h-MgO in P6$_3$/mmc, No. 194, (10$\bar{1}$0) face, 9.1 Å thick / PBE / ionization potential (IP): 5.3 eV; vs measured: MgO (Fm-3m): ionisation energy 9.1 eV (UPS)
Ti3WAl8 in Amm2, Mn substituting for Ti (site 2 of 3), 1 in 9 / PBE / density of states N(E) averaged over approximately E$_F$ ± 0.4 eV: 0.529 states/eV per atom / spin polarization ratio near the Fermi energy: 2.07 % / total spin moment per cell: 2.982 Bohr magnetons / largest atomic spin magnetic moment: 2.701 Bohr magnetons
CdSnPAs in R3m, (11-20) surface, 6.4 Å film / LDA / calculated E$_g$: 0.0 eV
BeGeAs2 in R3m / PET-MAD-S 1.6 (machine-learned potential) / bulk modulus B$_0$: 67 GPa